## ZnMg2O3 (Immm), -0.8% biaxial strain parallel to (010)
PBEsol results
longest distance from Zn to its first shell of neighbours: 2.128 Å
strain normal to the (010) plane: 0.653 %